Calculated properties

## Hf at the coincidence interface of Cu(111) with N-terminated TiN(111), most stable site, one solute atom per 0.66 nm², matched at 4:3 surface cells, rotated by 30°, TiN strained by -2.4% and -2.4%
r²SCAN results
remark: an idealized interface, with no sites tried inside the TiN; the two sides sheared, so it depends on the coverage
smallest Hf-N spacing around the Hf solute: 2.07 Å
smallest Hf-Cu spacing around the Hf solute: 2.58 Å
QTAIM charge of the Hf solute: 1.98 e
V_Vor(Hf solute): 11.4 Å³